Computed values

Within r2SCAN+rVV10, the (001) surface of ordered InSb₀.₅As₀.₅ (I4̄2d, #122) is found to have a surface energy of 0.75 J/m2.
The (112̄0) surface of Fe6 Sn6 Zr1 (P6/mmm, #191) was studied in r2SCAN, where its surface energy equals 1.16 J/m2.
Within r2SCAN, the (111) surface of ordered Li₂Mg₀.₅Hg₀.₅ (P2₁/m, #11) is found to have a surface energy of 0.61 J/m2.
Within r2SCAN, the (111̄) surface of Ag15 Cd8 Na1 S32 Si8 (P1, #1) is found to have a surface energy of 0.22 J/m2.
The (102) surface of TmFeAl (Amm2) was studied in r2SCAN, where its surface energy equals 1.65 J/m2.
Within r2SCAN, the (110) surface of thortveitite-type Sc₂Ge₂O₇ is found to have a surface energy of 0.97 J/m2.
The (111) surface of Gd1 Ni2 Sn1 (Fm3̄m, #225) was studied in r2SCAN, where its surface energy equals 1.16 J/m2.
The (10-12) surface of PdAs2O6 (P-31m) was studied in r2SCAN, where its surface energy equals 1.02 J/m2.
Within r2SCAN, the (211) surface of Be8 Ca1 Cd7 P32 Sn16 (P4̄, #81) (remark: may be polar) is found to have a surface energy of 0.87 J/m2.
Within r2SCAN+rVV10, the (201̄) surface of Ge1 Li1 O5 Sb1 (Cc, #9) (remark: may be polar) is found to have a surface energy of 1.58 J/m2.
Within r2SCAN, the (100) surface of Al2 In1 N3 (Cmc2₁, #36) is found to have a surface energy of 1.94 J/m2.
The (101) surface of Ag2 Ge1 Hg1 S3 Se1 (Pc, #7) was studied in r2SCAN, where its surface energy equals 0.29 J/m2.
Within r2SCAN, the (100) surface of Nb2 O6 Sc1 (P4₂/mnm, #136) is found to have a surface energy of 0.85 J/m2.
The (170) surface of As1 Hf1 (Cmcm, #63) was studied in r2SCAN, where its surface energy equals 1.35 J/m2.
The (410) surface of Pb2 Rb2 Te3 (Pnma, #62) was studied in r2SCAN+rVV10 (remark: perhaps lowered by a distortion), where its surface energy equals 0.28 J/m2.
Within r2SCAN, the (112̄0) surface of Al1 O3 Sb1 (R3m, #160) is found to have a surface energy of 1.07 J/m2.
Within r2SCAN, the (110) surface of C1 Nb4 Zn2 (Fd3̄m, #227) is found to have a surface energy of 2.35 J/m2.
The (110) surface of Hf1 Re1 W1 (Imma, #74) was studied in r2SCAN, where its surface energy equals 3.33 J/m2.
Within r2SCAN, the (001) surface of B3 Mn5 (I4/mcm, #140) is found to have a surface energy of 2.38 J/m2.
The (211) surface of Ag5Cd8 (I-43m) was studied in r2SCAN, where its surface energy equals 0.88 J/m2.
The (01-12) surface of GdNi3 (R-3m) was studied in r2SCAN, where its surface energy equals 1.77 J/m2.
Within r2SCAN, the (021) surface of La2 Ni9 Sb1 (Cmmm, #65) is found to have a surface energy of 1.62 J/m2.
The (101̄) surface of O13 Ti10 (C2/m, #12) was studied in PBEsol, where its surface energy equals 1.22 J/m2.
Within r2SCAN, the (100) surface of ordered Zr₀.₇₅Ti₀.₂₅Zn (P4/mmm, #123) is found to have a surface energy of 2.05 J/m2.
The (102̄) surface of K6 O7 Ti2 (P2₁/c, #14) was studied in r2SCAN, where its surface energy equals 0.35 J/m2.
The (101) surface of Hf3 N4 Sc1 (C2/m, #12) was studied in r2SCAN, where its surface energy equals 1.67 J/m2.
Within r2SCAN+rVV10, the (001) surface of Sr3Ga2As4 (C2/c) is found to have a surface energy of 0.72 J/m2.
The (001) surface of LaScIr (P4/nmm) was studied in r2SCAN+rVV10, where its surface energy equals 1.19 J/m2.
Within r2SCAN+rVV10, the (110) surface of NbSi (Pnma) is found to have a surface energy of 1.93 J/m2.
Within r2SCAN, the (010) surface of Ca3 Ga2 Zn3 (Cmcm, #63) is found to have a surface energy of 0.63 J/m2.
The (101̄) surface of Hf1 K4 O4 (P1̄, #2) was studied in r2SCAN, where its surface energy equals 0.38 J/m2.
Within r2SCAN, the (001) surface of Au1 O32 Sn8 W7 (P1, #1) (remark: may be polar) is found to have a surface energy of 0.39 J/m2.